gas-phase reaction InF3 + H2S → InF2(SH) + HF by CCSD(T)//PBE0-D3(BJ) (remark: not checked against measurements; the reactants first form a complex; the barrier from the reactants' complex may be much higher) → ΔH^‡ at 298 K for one step, referenced to isolated reactants -51.6 kJ/mol
hydroxylated α-Al2O3(0001) slab carrying 15.3 bridging OH groups per square nanometer of surface, surface O atom (bonded to Al, and to Mo of the adsorbate; 0.5 Å above the adsorbate-free surface's top heavy atom) beside the adsorbed product of the step O-MoCl4* + H2O → O-MoCl3(OH)* + HCl (earlier: MoCl5 binds at O-H and loses Cl as HCl), surface coverage 0.73 nm⁻² by r2SCAN+rVV10 (remark: the product may have lower forms) → bonded O–Al distance 2.01 angstrom, distance from surface O to the bonded Mo atom of the adsorbate 1.73 angstrom
acid hydrolysis of the Si-N bond in the silicon oxynitride cluster model Si(NHSiH3)(OSiH3)(OH)-NHSiH3 by aqueous H3O⁺, plus 3 explicit H2O, etchant conc. 1 M, proceeding associatively by ωB97M-V/SMD//B3LYP-D4 (remark: this method missed its lab check) → electronic energy of the third intermediate (an adduct) with respect to the isolated reactants -87.1 kJ/mol, relative electronic energy of TS4 (Si–N bond breaking, separated reactants set to zero) -56.1 kJ/mol, relative electronic energy of the product complex (separated reactants set to zero) -97.4 kJ/mol
Nb3Be2 (P4/mbm), r2SCAN structure by PBEsol → G/A (ballistic) across (001) 0.903 ×10¹⁵ S/m², G/A (ballistic) across (100) 0.741 ×10¹⁵ S/m², G/A (ballistic) across (110) 0.693 ×10¹⁵ S/m², G/A (ballistic) across (101) 0.882 ×10¹⁵ S/m², G/A (ballistic) across (111) 0.860 ×10¹⁵ S/m²
amorphous In-Ga-O with In:Ga = 1:1, O atom (bonded to 4 In; 2.92 Å from the defect) at an O vacancy (charge +2; the missing O was bonded to 1 In and 2 Ga; nearest metals Ga at 1.8 Å, In at 2.3 Å, Ga at 2.7 Å, Ga at 2.8 Å and In at 3.2 Å) by r2SCAN (remark: such values missed their lab check; a learned potential made the glass; includes a lasting rearrangement of the glass) → ¹⁷O C_Q 1.88 MHz, quadrupolar asymmetry 0.54
CH3CH2CH2CH3* → CH3CH2CH2CH2* + H* on Mo(110) by optB88-vdW//rev-vdW-DF2 (remark: not checked against measurements) → reaction energy for separately adsorbed reactants and products -0.59 eV
aqueous cleavage of the Si-O bond of Si(CH3)3-OSi(OH)3 (a cluster model of a silylated oxide or low-k film) by HCl, 3 additional explicit water molecules, 1 M preassociated etchant, direct pathway without adduct formation by LC-ωPBE-D3(BJ)/SMD//B3LYP-D4 (remark: this method missed its lab check; the change with temperature is unreliable) → log10 of the per-bond transition state theory rate in s⁻¹ at 80 °C with 1 M preformed etchant complex -4.0
Ag_6 cluster on H-terminated 4H-SiC(0001) (one H per top-layer Si atom), no reaction with the surface by PBEsol (remark: the same calculation in r2SCAN+rVV10 missed its lab check; a larger cell may hold a lower, longer shape) → energy of the heaped or upright form less the flat-lying form -0.08 eV
amorphous In-Ga-Zn oxide (In:Ga:Zn = 4:1:1), H atom (neighbours Zn at 1.70 Å (which has 4 O); nearest O at 2.25 and 2.33 Å) with the most spin in its sphere at interstitial H (charge 0; as H on metal; nearest metals Zn at 1.7 Å, In at 2.5 Å, In at 2.7 Å, Zn at 2.9 Å and In at 3.1 Å) by HSE06 on r2SCAN geometries (remark: a learned potential made the glass; the structure isn't a minimum in HSE06; this form is never the stable one in HSE06) → integrated s spin density within the atom's PAW sphere 0.255 electrons
pristine W(110), reaction Ru(tmm)(CO)3 → Ru(tmm)(CO)2* + CO* (Ru(tmm)(CO)3 = tricarbonyl(trimethylenemethane)ruthenium) at a full inhibitor layer of (dimethylamino)trimethylsilane (bound by SiMe3(NMe2) → SiC5H14N* + ½ H2; 2.0 per nm²), cell footprint 1.48 nm² by rev-vdW-DF2//r2SCAN+rVV10 (remark: not checked against measurements; the inhibitors move aside, over an unknown barrier; the top may be a constrained point on the way into the layer) → transition-state energy relative to the separated reactants 1.32 eV, ΔE_TS, inhibited minus uninhibited surface, each at its best site 6.24 eV
surface reaction AlH(CH3)I* → AlH(CH3)* + I* on the Al-terminated γ-TiAl(110) surface by r2SCAN+rVV10//rev-vdW-DF2 (remark: this method puts whole depositions too far uphill; the slab's lower magnetic state isn't used) → reaction energy for separately adsorbed reactants and products 0.05 eV
a-SiO2 with a free-OH surface coverage of 1.4 groups/nm², etch step (*O)3Si(OH) + HF(g) → (*O)2SiF(OH) + *OH (HF breaking the Si-O back bond), surface Si with pre-reaction bonds to O of 1.62, 1.63, 1.65 and 1.66 Å, of which the 1.66 Å one breaks, lateral cell area 1.45 nm² by HSE06-D3(BJ)//r2SCAN+rVV10 with a ωB97M-V cluster correction (remark: r2SCAN+rVV10 missed its lab check on barriers; one patch of a glass that a learned potential made; one site of one small amorphous model; the surface is metastable, as it has a lower form) → forward barrier from the adsorbed state 0.80 eV, transition-state energy relative to the separated reactants 0.44 eV, reverse barrier height 2.37 eV
aqueous Ge–Sn oxidation reaction between H2O2 and the GeF3–SnH3 molecular cluster model of GeSn, microsolvated by 3 additional H2O, c(etchant) = 1 mol/L, oxidation in multiple steps by r2SCAN-D4/SMD//B3LYP-D4 (remark: this method missed its lab check) → Gibbs energy of the fourth transition state relative to the separated reactants (Sn-O forms and Sn-O breaks, 25 °C) 57.5 kJ/mol, Gibbs energy of the fourth intermediate relative to the separated reactants (with the bond broken and nothing in its place, 25 °C) 35.2 kJ/mol, Gibbs energy of the fifth transition state relative to the separated reactants (Ge-O forms and O-O breaks, 25 °C) 52.3 kJ/mol, free energy of the product complex with respect to the isolated reactants at 25 °C -366.5 kJ/mol
amorphous 1:3:6 indium-gallium-zinc oxide, Zn atom (neighbours O at 1.90, 1.92, 1.96 and 2.40 Å; nearest metal Ga at 2.96 Å; 4.17 Å from the defect) at an O vacancy holding one H (charge 0; as H on metal; the missing O was bonded to 2 Ga and 1 Zn; nearest metals Ga at 1.8 Å, Zn at 2.0 Å, Ga at 2.4 Å, Zn at 2.5 Å and Zn at 3.1 Å) by r2SCAN (remark: not checked against measurements; a learned potential made the glass; it may ionize in a larger cell; the isotropic part lacks core polarization; this form is never the stable one in HSE06) → ⁶⁷Zn isotropic hyperfine parameter A_iso 17.0 MHz, ⁶⁷Zn HFC tensor principal value of least magnitude 16.1 MHz, intermediate-magnitude principal component of the zinc-67 hyperfine interaction 16.5 MHz, largest-magnitude ⁶⁷Zn A-tensor principal component 18.5 MHz
Mg replacing Al at the (112)[1-10] STGB in θ-CuAl2, Γ = 1/0.83 atoms/nm² by PBEsol (remark: not checked against measurements) → E_seg at the most stable segregation site, relative to a substitutional site in bulk CuAl2 (negative if bound) -0.38 eV
amorphous 1:3:2 indium-gallium-zinc oxide, O atom (bonded to 2 In and 1 Ga; 3.59 Å from the defect) at an O vacancy holding one H (charge -1; as H on metal; the missing O was bonded to 1 In, 1 Ga and 1 Zn; nearest metals Zn at 1.8 Å, In at 2.3 Å, Ga at 2.8 Å, Zn at 3.2 Å and Ga at 3.5 Å) by HSE06 on r2SCAN geometries (remark: such values missed their lab check; a learned potential made the glass; metals trap two of the electrons, and in HSE06 such forms are almost never as stable as charge +1; includes a lasting rearrangement of the glass) → ¹⁷O C_Q 4.60 MHz
Si-site Mg at the (011) twin boundary in the C54 phase of TiSi2, 1.13 nm² of boundary area per solute atom, cell axes in order of increasing length a, b, c by RPBE (remark: not checked against measurements; the fracture surfaces are metastable) → Rice-Wang change in work of separation per solute atom, solute at its most stable site on either fracture surface (negative if embrittling) -1.35 eV
the gas-phase dissociative electron attachment e⁻ + i-Si4H10 → Si(SiH3)3⁻ + H by PBE0-D3(BJ)//ωB97X-D3(BJ) (remark: not checked against measurements) → 0 K thermochemical threshold energy 1.00 eV
Pt(CH3C(O)CHC(CH2)O)(acac) adsorbed on Si-terminated PtSi(011) (axes b < a < c), acac: acetylacetonate by rev-vdW-DF2 → maximum C–O bond distance in the adsorbate 1.35 angstrom
reaction RhH(PF3)4(g) + Al(CH3)3(g) → RhAl(s) + 4 PF3(g) + C2H6(g) + CH4(g) by RPBE//rev-vdW-DF2 (remark: this method missed its lab check, putting depositions too far uphill) → ΔE_el for the reaction -1.86 eV, reaction free energy at 200 °C with each gas at 1 bar -4.45 eV, reaction free energy at 300 °C with each gas at 1 bar -4.97 eV, reaction free energy at 400 °C with each gas at 1 bar -5.47 eV
non-crystalline InGaZnO4 formed by cooling at 3 kelvin per picosecond, O atom (neighbours Ga at 1.91 Å (which has 3 O), Ga at 1.99 Å (5 O), Zn at 2.04 Å (4 O), Zn at 2.09 Å (4 O); 2.94 Å from the defect) at an O vacancy (charge +1; the missing O was bonded to 2 Ga and 1 Zn; nearest metals Ga at 1.8 Å, Zn at 2.0 Å, Ga at 2.6 Å, Ga at 3.0 Å and Zn at 3.5 Å) by HSE06 on r2SCAN geometries (remark: not checked against measurements; a learned potential made the glass; this form is never the stable one in HSE06) → contact hyperfine parameter for O-17 -49.4 MHz, principal ¹⁷O HFCC (smallest in magnitude) -40.9 MHz, intermediate-magnitude ¹⁷O A-tensor principal component -41.2 MHz, largest-magnitude principal component of the oxygen-17 hyperfine interaction -65.9 MHz
unimolecular decomposition of SiH2ClBr(g) to SiH2Br(g) and Cl(g) by CCSD(T)//ωB97X-D3(BJ) (remark: not checked against measurements) → BDE at 0 K 4.65 eV
SiH2Cl adsorbed on Si-terminated Mo5Si3(110) by rev-vdW-DF2 (remark: some starts fell apart, so it may be short-lived) → shortest Si–Mo bond length between adsorbate and surface 2.45 angstrom, shortest H–Mo bond length between adsorbate and surface 1.83 angstrom, maximum Si–H bond distance in the adsorbate 1.64 angstrom, adsorbate Si–Cl bond length 2.10 angstrom
SnO2:Ta (P42/mnm, 3.12% of Sn sites, [Ta] = 8.6×10²⁰ cm⁻³), periodically repeated neutral dopants, lattice constants fixed at the undoped r2SCAN values, no SOC by TASK on r2SCAN geometries (remark: not checked against measurements) → number of free electrons per dopant atom 1
gaseous Au(PF3), name: (trifluorophosphine)gold by ωB97M-V//ωB97X-D3(BJ) (remark: not checked against measurements) → vertical IP 7.31 eV, adiabatic ionization energy 7.12 eV, EA (vertical) 0.92 eV, adiabatic EA 1.90 eV
gas-phase dissociative electron attachment e⁻ + Al(EtCp) → Al⁻ + EtCp by B2GP-PLYP-D3(BJ)//ωB97X-D3(BJ) (remark: not checked against measurements) → 0 K thermochemical threshold energy 3.63 eV
ScSi (Cmcm), (010) surface, outer planes as cut: Si/Sc/Sc/Si at depths of 0.0/0.6/2.8/3.3 Å, axes: 4.0 × 9.9 × 3.7 Å by r2SCAN+rVV10//rev-vdW-DF2 (remark: not checked against measurements) → vacuum work function 4.9 eV
bare Cu(111) surface, Cl atom (in CH3Cl2Si; bonded to Si) of reacted SiMeCl3 (split into CH3Cl2Si (on Cu) and Cl (on Cu)), surface coverage 1.14 nm⁻² by r2SCAN on r2SCAN+rVV10 geometries (remark: other products may be lower) → Bader effective charge of chlorine in the ground state -0.75 e, q_Bader(Cl) with the core hole (hole charge included) -0.06 e, adsorbate's uptake of Bader electrons in response to core ionisation (overstates the charge transfer) 0.62
beta-Si3N4, complex of a Si vacancy and the H interstitial, charge -3, Cs symmetry, atom: the defect's H, with 1 N as neighbours by r2SCAN → ω_E (stiffest axis, all other atoms clamped) 3160 cm^-1, middle principal Einstein frequency of the atom with the rest of the lattice held fixed 1100 cm^-1, Einstein wavenumber along the softest principal axis (all other atoms fixed) 637 cm^-1
bond cleavage in gaseous SeOF3⁻ yielding SeOF2⁻ and a neutral F atom by ωB97M-V//ωB97X-D3(BJ) (remark: not checked against measurements) → E_diss at 0 K 3.97 eV
Cu self-diffusion along the coincidence interface of Cu(111) with N-terminated wurtzite AlN(000-1), 13:9 coincidence cell, rotation angle 13.9°, AlN strained by -2.2% and -2.2% by PBEsol (remark: the same calculation in r2SCAN missed its lab check; an idealized interface) → Cu monovacancy formation energy 0.50 eV, Cu self-interstitial atom formation energy -0.10 eV
amorphous In-Ga-O with In:Ga = 2:1, O atom (bonded to 1 In and 2 Ga at 1.83 to 2.19 Å), pristine, quenched model 1 by r2SCAN with semicore states (remark: such values missed their lab check; a learned potential made the glass) → ¹⁷O C_Q 6.69 MHz